First-principles data

| crystal | space group | case | functional | remark | result | measured |
|---|---|---|---|---|---|---|
| La3YO6 | P3m1 | (11-20) surface, 7.7 Å film | r2SCANh | - | electron affinity 0.76 eV | - |
| Cu4Zn | I4/m | (110) surface, 8.2 Å film | PBE | - | calculated band gap 0.00 eV | - |
| MoRuN2 | Pnnm | (100) surface, 4.9 Å film | LDA | doubtful: it includes the strain energy of another functional's geometry | surface energy 1.33 J/m2 | - |
| ScNbB₂ | Pmn2₁ | - | MACE-MPA-0 (machine-learned potential) | - | volume 12.1 Å³/atom | - |
| BaHfZn₂ | P4/mmm | - | PBE | - | lattice constant a 3.503 Å; lattice constant c 7.784 Å; density 7.764 g/cm³; mean distance to the nearest neighbour 3.019 Å; shortest distance between two atoms 2.863 Å | - |
| In2Ga5P5As2 | R3m | - | PBEsol | - | calculated widest gap near the Fermi level 0.350 eV; calculated gap between filled and empty levels 0.350 eV | - |
| TiSiC2 | P3m1 | (11-20) surface, 8.1 Å film | HSE06 | - | electron affinity 2.95 eV | - |
| carbon (C) | - | substitutional P dopant (PC) in a sheet, 1 in 32 | PBEsol | - | lattice constant a 2.474 Å; height between the outermost atoms 1.270 Å; mean distance from the doped site to its 3 nearest neighbours 1.756 Å; change in area per atom 1.042 % | - |
| 3R-MoS2 | R3m | sheet, 4 layers | PET-OMAD-S+D3(BJ) (machine-learned potential) | - | cleavage energy 0.91 J/m2 | - |
| zinc-blende CdS | F-43m | (110) surface, 12.4 Å film | PBEsol | - | electron affinity 4.52 eV | CdS (P63mc): electron affinity 4.5 eV |
| SnSSe | C2/m | free-standing 2D crystal, 1 layer | PBE+D3(BJ) | - | ionization potential 6.12 eV | - |
| cubic aluminum antimonide | - | neutral Sb-on-Al antisite (SbAl), 54-atom cell, Sb-rich | PBEsol | doubtful | formation energy 1.41 eV | - |